At the DFT-r2SCAN level, monoclinic Ag2MgGeSe4 (C2, monoclinic) shows a calculated band-gap energy of 1.0 eV. According to DFT-HSE06, tetragonal Rh4MoZr5 (P4/mmm, tetragonal) has a calculated band-gap energy of 0.0 eV. At the DFT (LDA) level, a nanosheet of trigonal TiZr2Se6 (P-31m, trigonal) (number of layers: 1) (remark: doubtful: the gap is so narrow that the bands may be crossed or inverted) shows a calculated band-gap energy of 0.1 eV. According to MS-B86bl, trigonal GaSiO3(11-20) (P-31m, trigonal) (9.4 Å thick layer) has a calculated band-gap energy of 3.7 eV. According to DFT-HSE06, monoclinic RhV4(001) (C2/m, monoclinic) (10.5 Å thick layer) has a calculated band-gap energy of 0.0 eV. According to DFT-HSE06, a (10-10) thin film of CuMg5 (~9 Å thick ({11-20} of the parent hexagonal lattice), outermost Mg replaced by In) has a calculated band-gap energy of 0.0 eV. According to N12, the (110) surface of Rb4KI5 (I4/mmm) (14.5 Å film) has a calculated band-gap energy of 3.8 eV. At the r2SCAN+SOC level, the (110) surface of Mg4Rh5Zn (P4/mmm) (6.5 Å film) shows a calculated band-gap energy of 0.0 eV. According to r2SCAN+SOC, orthorhombic ZnHgSeTe (Pmn21, orthorhombic) (remark: doubtful: the gap is so narrow that the bands may be crossed or inverted) has a calculated band-gap energy of 0.0 eV. At the DFT-HSE06 level, a (101) thin film of Sn4AuIr (parent-cubic {111} orientation, with a thickness of about 11 Å) shows a calculated band-gap energy of 0.0 eV. According to HSE12, tetragonal AlZn2Y2 (P4/mbm, tetragonal) has a calculated band-gap energy of 0.0 eV. At the HISS level, monoclinic CuAgO2(010) (P21/c, monoclinic) (6.5 Å thick layer) shows a calculated band-gap energy of 0.7 eV. At the DFT-HSE06 level, hexagonal ScSH(11-20) (P-6m2, hexagonal) (6.9 Å thick layer) shows a calculated band-gap energy of 2.4 eV. According to HSE12, the (10-10) surface of MgCd3Zn2S6 (P31m) (17.9 Å film) has a calculated band-gap energy of 3.3 eV. At the DFT-PBEsol level, rhombohedral Ni3Pt(11-20) (R-3m, rhombohedral) (7.8 Å thick layer) shows a calculated band-gap energy of 0.0 eV. According to DFT-HSE06, tetragonal Al2CuSe4(101) (I-42m, tetragonal) (14.3 Å thick layer) has a calculated band-gap energy of 0.0 eV.